How well do first-principles methods describe β'-Sm2Mo3O12?

Formation energy
- calculated, r2SCAN+U: -2.613 eV/atom
- lab: -4276 kJ/mol, or -2.607 eV/atom (formation enthalpy, orthorhombic)